First-principles data

formula  symmetry  theory  remark  formation energy [eV per atom]
tetragonal CoLaSi₃  I4mm  WC  doubtful: it includes the strain energy of another functional's geometry  -0.75
Zr4AgAu3Zn4  Imm2  DFT-PBEsol  -  -0.44
La2CrCoO6  R-3  DFT-PBEsol  doubtful  -2.59
VSnO2  R-3m  DFT-HSE06  -  -1.92
rhombohedral HfLu₂MgO₆  R3  MACE-MPA-0 (machine-learned potential)  -  -3.58
orthorhombic Mg₃SrS₄  Cmmm  DFT-PBEsol  -  -1.60
tetragonal Co₂WGeSi₂  P4mm  PET-OMat-S (machine-learned potential)  -  -0.08
orthorhombic ZnCdMgTe₃  Imm2  DFT-PBEsol  -  -0.52
tetragonal CuYP₂  I4̄m2  DFT-HSE06  -  -0.90
SrCaAl2  Amm2  DFT-HSE06  -  -0.20
ZrTi4C5  I4/m  SCAN  doubtful: it includes the strain energy of another functional's geometry  -0.97
monoclinic Sn₂Ca₄SeS₇  Pm  DFT-r2SCAN  -  -1.60
monoclinic Hg₄SeS₂Te  Pm  DFT-r2SCAN  -  -0.20
tetragonal CuNi₂Zr  I4/mmm  LAK  -  -0.21
monoclinic Ga₂Cu₂SeS₃  C2  PET-OMat-S (machine-learned potential)  -  -0.55
monoclinic SnLiKS₂  C2/m  PBEsol+D3  -  -1.02